{"compound": "(0001) β-U2N3 surface", "system": "film thickness 17.0 Å", "method": "rVV10", "workfunction [eV]": 4.22}
{"compound": "MgVO3 (magnesium vanadium oxide)", "space_group": "Cmcm", "system": "point defect Se_Mg, on 1 of 8 sublattice sites", "method": "r2SCAN meta-GGA", "unit-cell parameter a [Å]": 5.285, "b-axis lattice constant [Å]": 10.14, "c-axis length [Å]": 5.189, "average distance from the impurity site to the 5 nearest atoms [Å]": 2.550, "per-atom volume change ΔV/V0 [%]": 0.263}
{"compound": "SbSe2", "space_group": "C2/m", "system": "2D sheet, 2 ML", "method": "HSE12s", "remark": "doubtful", "electron affinity χ [eV]": 3.86}
{"compound": "MgCdHg3Te5", "space_group": "Imm2", "method": "DFT (PBEsol)", "average volume per atom [A^3/atom]": 34.3}
{"compound": "ordered AgBS1.5Se0.5", "space_group": "C2", "system": "point defect As_S (site 2 of 2), on 1 of 12 sublattice sites", "method": "DSH", "calculated width of the largest electronic gap close to EF [eV]": 1.359, "calculated highest occupied to lowest unoccupied eigenvalue gap [eV]": 0.934, "net spin magnetic moment per cell [μ_B]": 1, "maximum site-projected spin moment [μ_B]": 0.329}
{"compound": "PrSn3", "system": "(111) film, about 8 Å thick, with Pb for the outermost Sn", "method": "DFT (PBEsol)", "workfunction [eV]": 3.81}
{"compound": "TiTe2 (titanium telluride)", "space_group": "P6_3mc", "system": "point defect S_Te (site 1 of 2), on 1 of 16 sublattice sites", "method": "optPBE-vdW", "electronic DOS in a window of about ±0.4 eV centered on the Fermi energy [states/eV per atom]": 0.526}
{"compound": "Ge2Bi3SbTe8", "space_group": "Pm", "method": "rev-vdW-DF2", "electron band mass [m_0]": 0.10}
{"compound": "LiLa2FeO6", "space_group": "R-3", "method": "PBEsol+DMFT", "remark": "not the ground state", "highest long-lived on-site d-electron moment in the paramagnetic (PM) phase [μ_B]": 2.835, "highest instantaneous on-site magnetic moment of the d electrons [μ_B]": 3.102}
{"compound": "HfTaVC2 (hafnium tantalum vanadium carbide)", "space_group": "R3m", "system": "point defect Ta_Hf (q = 0), vs. pure elements, 35 atoms/cell", "method": "HSE06 hybrid DFT", "remark": "doubtful: it includes the strain energy of another functional's geometry", "E_f [eV]": -0.23}
{"compound": "CaTcF6 (calcium technetium fluoride)", "space_group": "Fm-3m", "system": "(1 1 0) surface plane, film thickness 8.8 Å", "method": "HSE06 hybrid DFT", "workfunction [eV]": 5.42}
{"compound": "Ti3Se4 (titanium selenide)", "space_group": "P6_3/m", "system": "point defect Ga_Ti, 16.7% Ga-doped", "method": "r2SCAN meta-GGA", "electronic DOS in a window of about ±0.4 eV centered on the Fermi energy [states/eV per atom]": 0.610}
{"compound": "Tl3FeCl5", "space_group": "Fmmm", "system": "Cd substituting for Tl (9-fold site), 1 in 12", "method": "PBEsol+DMFT", "highest long-lived on-site d-electron moment in the paramagnetic (PM) phase [μ_B]": 3.845, "highest instantaneous on-site magnetic moment of the d electrons [μ_B]": 3.868}
{"compound": "AgCuCdSiSe4", "space_group": "I-4", "system": "point defect Ga_Cd, on 1 of 4 sublattice sites", "method": "HSE06 hybrid DFT", "calculated width of the largest electronic gap close to EF [eV]": 0.419, "calculated highest occupied to lowest unoccupied eigenvalue gap [eV]": 0.000}
{"compound": "Ti5C3P2", "space_group": "R-3m", "system": "neutral Ti vacancy (site 2 of 3), 40-atom cell", "method": "r2SCAN meta-GGA", "average outward movement of the atoms coordinating the defect site [Å]": 0.111, "maximum change in position of a host atom [Å]": 0.111}
{"compound": "Sc2Ti2BiSb (scandium titanium bismuth antimonide)", "space_group": "I4mm", "system": "point defect Si_Sb, on 1 of 5 sublattice sites", "method": "r2SCAN meta-GGA", "unit-cell parameter a [Å]": 4.060, "c-axis length [Å]": 15.47, "average distance from the impurity site to the 9 nearest atoms [Å]": 2.769, "per-atom volume change ΔV/V0 [%]": -1.217}
{"compound": "Ca4O3F2", "space_group": "C2/m", "system": "point defect N_O (6-fold site), on 1 of 9 sublattice sites", "method": "DFT-LDA", "calculated highest occupied to lowest unoccupied eigenvalue gap [eV]": 0.000}
{"compound": "(0 1 0) Cd3Se2Te surface", "space_group": "Cc", "system": "film thickness 11.4 Å", "method": "DFT (PBEsol)", "surface energy per unit area [J/m^2]": 0.27}
{"compound": "(1 0 0) RaAgSF surface", "space_group": "P4/nmm", "system": "film thickness 8.6 Å", "method": "HISS+SOC", "calculated Eg [eV]": 2.81}
{"compound": "Nb5V", "space_group": "C2/m", "method": "DFT (PBEsol)", "average volume per atom [A^3/atom]": 16.8}
{"compound": "NbCu2 intermetallic", "space_group": "I4/mmm", "system": "(1 0 1) surface plane, film thickness 10.5 Å", "method": "DFT (PBEsol)", "surface energy per unit area [J/m^2]": 2.25}
{"compound": "hexagonal Mn3Ge", "space_group": "P6_3/mmc", "system": "point defect Be_Ge, on 1 of 6 sublattice sites", "method": "DFT (PBEsol)", "substitution energy E_sub [eV]": 0.78}
{"compound": "Li9NS3", "space_group": "Pm-3m", "system": "point defect Pb_Li (8-fold site), on 1 of 36 sublattice sites", "method": "HISS", "remark": "doubtful", "net spin magnetic moment per cell [μ_B]": 0.500, "maximum site-projected spin moment [μ_B]": 0.041}
{"compound": "(0 1 0) MoCS surface", "space_group": "Cmc2_1", "system": "film thickness 20.2 Å", "method": "DFT (PBEsol)", "mean nearest-neighbour distance [Å]": 1.869, "slab thickness between the outermost nuclei [Å]": 19.03, "shortest interatomic contact [Å]": 1.682}
{"compound": "Bi3Sb3Se2Te7", "space_group": "Cm", "system": "point defect S_Se (next to 1 Bi and 2 Sb), on 1 of 6 sublattice sites", "method": "GW (G0W0@r²SCAN)", "calculated width of the largest electronic gap close to EF [eV]": 0.734, "calculated highest occupied to lowest unoccupied eigenvalue gap [eV]": 0.734}
{"compound": "CaRhBi2", "space_group": "P4/nmm", "system": "Mg substituting for Bi (8-fold site), 1 in 16", "method": "DFT (PBEsol)", "electronic DOS in a window of about ±0.4 eV centered on the Fermi energy [states/eV per atom]": 0.576}
{"compound": "Y2TaNbO8", "space_group": "C2", "method": "G0W0+BSE", "binding energy Eb of the lowest-energy direct exciton [eV]": 1.132, "optical gap (lowest bright exciton) [eV]": 5.671, "refractive index at λ = 589 nm from the Bethe–Salpeter equation": 2.135}
{"compound": "ordered Sc2Si1.5Ge0.5O7", "space_group": "R-3m", "method": "r2SCAN meta-GGA", "average volume per atom [A^3/atom]": 9.4}
{"compound": "Ti4RhCo intermetallic", "space_group": "P4/mmm", "system": "point defect Rh_Co (q = 0), periodic cell with 24 atoms", "method": "optPBE-vdW", "electronic DOS in a window of about ±0.4 eV centered on the Fermi energy [states/eV per atom]": 0.804}
{"compound": "GdRu2B2 (gadolinium ruthenium boride)", "space_group": "Fddd", "system": "(0 1 0) surface plane, film thickness 4.4 Å", "method": "r2SCAN meta-GGA", "surface energy per unit area [J/m^2]": 1.99}
{"compound": "Mg2Pb5S5Se2", "space_group": "Cm", "system": "Te substituting for S (site 5 of 5), 1 in 15", "method": "optB88-vdW", "remark": "doubtful: it includes the strain energy of another functional's geometry", "substitution energy E_sub [eV]": 1.16}
{"compound": "Ti3Cu2Ga intermetallic", "space_group": "P4/mmm", "system": "(1 1 0) surface plane, film thickness 7.9 Å", "method": "r2SCAN meta-GGA", "surface energy per unit area [J/m^2]": 1.82}